- the reaction COOH* → CO* + OH* on Si-terminated PtSi(011) (axes b < a < c): harmonic transition-state theory on optB88-vdW//rev-vdW-DF2 (remark: the same calculation in rev-vdW-DF2 missed its lab check on barriers) log10 of the forward rate constant in s⁻¹ (200 °C) 6.0, log10 of the forward rate constant in s⁻¹ (300 °C) 7.1, log10 of the forward rate constant in s⁻¹ (400 °C) 7.9, log10 of the backward rate constant in s⁻¹ (300 °C, per site at unit coverages) -1.2
- scission of surface-bound Al(CH3)2Cl2 into surface-bound Al(CH3)Cl2 and CH3 on the Al/Ni termination of NiAl(110): optB88-vdW//rev-vdW-DF2 (remark: the same calculation in rev-vdW-DF2 missed its lab check; an earlier saddle may be higher; only an estimate, as no saddle converged) activation barrier from the adsorbed reactant 1.02 eV